A neutral Ti vacancy (15-fold site) in Ti3GeN [Cmcm] (30-atom cell) was studied in hybrid DFT (HSE06), where its electronic DOS in a window of about ±0.4 eV centered on the Fermi energy equals 0.439 states/eV per atom.